Crystal  Case  Theory  Remark  Result
Ni–Ge pair (neutral atoms, isolated)  lowest state identified, atoms colliding head-on, vs. initial relative kinetic energy  scalar-relativistic MP2  not checked against measurements; far from CCSD(T), as second order isn't enough  minimum approach distance at an energy of 1 eV 1.525 Å; minimum approach distance at an energy of 3 eV 1.482 Å; minimum approach distance at an energy of 10 eV 1.373 Å; minimum approach distance at an energy of 30 eV 1.209 Å
NiSi2 (331)  fluorite structure, unreconstructed, terrace ending in a whole Si-Ni-Si layer, vicinal to (111), second lowest-energy edge termination in PBEsol at midway chemical potentials, whose least coordinated atom is Ni with 4 neighbours, with 1 fewer Si atom per period than the crystal and its terraces would have  r2SCAN+rVV10 on rescaled PBEsol geometries  not checked against measurements  surface energy γ (chemical potentials midway between the pure elements' limits) 1.6 J m-2
adsorbed W cluster of size n = 6 on Pt(111)  adsorbed without reacting with the surface  RPBE  the same calculation in r2SCAN+rVV10 missed its lab check; rests on an intact structure that is metastable against reacting with the surface  energy of the heaped or upright form less the flat-lying form -0.03 eV
planar-constrained hexagonal h-AlN with 8.33% of the cations replaced by La  pinned to the wurtzite polymorph's (0001) surface mesh, biaxial in-plane strain of -3%, cation disorder from a single Al44La4N48 SQS  r2SCAN+rVV10  not checked against measurements  unit-cell edge length a 3.084 Å; lattice constant c 5.460 Å